Simulation summary

When GaPtPd<sub>5</sub>La<sub>2</sub> (space group Cm) is calculated with rMS-RPBEl (remark: doubtful: it includes the strain energy of another functional's geometry), the energy of mixing from La2Pt6Ga and La2Pd6Ga in the C2/m structure is -7.567 meV/atom.
We ran rMS-RPBEl on GaPt<sub>4</sub>Pd<sub>2</sub>La<sub>2</sub> (space group C2) (remark: doubtful: it includes the strain energy of another functional's geometry) and found that its energy of mixing from La2Pt6Ga and La2Pd6Ga in the C2/m structure is -11.99 meV/atom.